Calculated properties

gaseous Mg(OiPr)2, name: diisopropoxomagnesium by PBE0-D3(BJ)//ωB97X-D3(BJ) (remark: not checked against measurements) -> vertical ionization energy 8.66 eV, adiabatic ionization energy 8.62 eV, adiabatic electron affinity 0.56 eV, anion vertical detachment energy 1.42 eV
gaseous BMe2(CH2Ph), name: (benzyl)dimethylborane by PBE0-D3(BJ)//ωB97X-D3(BJ) -> vertical ionization energy 8.38 eV, adiabatic ionization energy 8.10 eV
gaseous SbH2(NiPr2), name: (diisopropylamido)dihydridoantimony by CCSD(T)//ωB97X-D3(BJ) (remark: not checked against measurements) -> vertical ionization energy 7.79 eV
gaseous SiMe3(NEtMe), name: (ethylmethylamino)trimethylsilane by CCSD(T)//ωB97X-D3(BJ) (remark: not checked against measurements) -> vertical ionization energy 7.99 eV, adiabatic ionization energy 7.53 eV
gaseous Cu(thd)2, name: bis(2,2,6,6-tetramethyl-3,5-heptanedionato)copper by PBE0-D3(BJ)//ωB97X-D3(BJ) (remark: not checked against measurements) -> vertical ionization energy 7.61 eV, vertical electron affinity 0.34 eV, adiabatic electron affinity 1.19 eV, anion vertical detachment energy 2.32 eV
gaseous TaCl2Br3, name: tribromodichlorotantalum by CCSD(T)//ωB97X-D3(BJ) (remark: not checked against measurements) -> vertical ionization energy 10.29 eV, adiabatic ionization energy (the cation is rearranged) 9.45 eV, vertical electron affinity 2.46 eV, adiabatic electron affinity 2.73 eV, anion vertical detachment energy 2.86 eV
gaseous La(OH)(OiPr)2, name: hydroxodiisopropoxolanthanum by B2GP-PLYP-D3(BJ)//ωB97X-D3(BJ) (remark: not checked against measurements) -> vertical ionization energy 9.12 eV, adiabatic ionization energy 8.22 eV, vertical electron affinity 0.34 eV, adiabatic electron affinity 0.43 eV, anion vertical detachment energy 0.56 eV
gaseous TiCl3(hfac), name: trichloro(hexafluoroacetylacetonato)titanium by r2SCAN-D4//ωB97X-D3(BJ) (remark: not checked against measurements) -> vertical ionization energy 10.07 eV, adiabatic ionization energy 9.79 eV, vertical electron affinity 2.59 eV, adiabatic electron affinity 2.61 eV, anion vertical detachment energy 3.05 eV
gaseous ScCp2Br, name: bromobis(cyclopentadienyl)scandium by B2GP-PLYP-D3(BJ)//ωB97X-D3(BJ) (remark: not checked against measurements) -> vertical ionization energy 8.09 eV, adiabatic ionization energy 8.03 eV, vertical electron affinity 0.41 eV, adiabatic electron affinity 0.63 eV, anion vertical detachment energy 0.67 eV
gaseous Hf(OMe)4(py), name: tetramethoxo(pyridine)hafnium by B2GP-PLYP-D3(BJ)//ωB97X-D3(BJ) (remark: not checked against measurements) -> vertical ionization energy 8.93 eV, adiabatic ionization energy 7.94 eV, adiabatic electron affinity 0.37 eV, anion vertical detachment energy 0.88 eV
gaseous SiCl4(NHMe2), name: tetrachloro(dimethylamine)silicon by CCSD(T)//ωB97X-D3(BJ) (remark: not checked against measurements) -> vertical ionization energy 10.39 eV, adiabatic ionization energy (the cation is in loosely held pieces) 8.13 eV, adiabatic electron affinity 0.65 eV, anion vertical detachment energy 2.16 eV
gaseous AlH2(NiPr2), name: (diisopropylamido)dihydridoaluminium by CCSD(T)//ωB97X-D3(BJ) -> vertical ionization energy 8.23 eV
gaseous SiMe3(tBu), name: (tert-butyl)trimethylsilane by CCSD(T)//ωB97X-D3(BJ) (remark: not checked against measurements) -> vertical ionization energy 9.41 eV, adiabatic ionization energy 8.41 eV
gaseous CrOF4, name: tetrafluorooxochromium by CCSD(T)//ωB97X-D3(BJ) (remark: not checked against measurements; spin-contaminated) -> vertical ionization energy 14.35 eV
gaseous WCl5(NEt2), name: pentachloro(diethylamido)tungsten by B2GP-PLYP-D3(BJ)//ωB97X-D3(BJ) (remark: not checked against measurements) -> vertical ionization energy 9.52 eV, vertical electron affinity 3.17 eV, adiabatic electron affinity 3.38 eV, anion vertical detachment energy 3.45 eV
gaseous MoOCl(OiPr), name: chloro(isopropoxo)oxomolybdenum by CCSD(T)//ωB97X-D3(BJ) (remark: not checked against measurements) -> vertical ionization energy 8.26 eV, adiabatic ionization energy 7.91 eV, vertical electron affinity 1.38 eV, adiabatic electron affinity 1.57 eV, anion vertical detachment energy 1.67 eV